Formula & Space group & System & Method & Remark & Isotropic ¹⁷O hyperfine coupling a [MHz] & Axial ¹⁷O hyperfine coupling b (A∥ = a + 2b) [MHz] \\
\hline
HfO2 & Pca21 & F on O's site next to Ti on Hf's site, charge 0, spin 1/2, on the O site with 3 Hf at a mean 2.10 Å, about C1 symmetry, nucleus: O with 1 Ti at 2.09 Å and 3 Hf at 2.11 to 2.21 Å, 2.09 Å from the atom with the most spin & r2SCAN on HSE06 geometries & the electron may be partly the host's own; in a test radical the isotropic part was over 25% off the all-electron value & 2.14 & -1.58 \\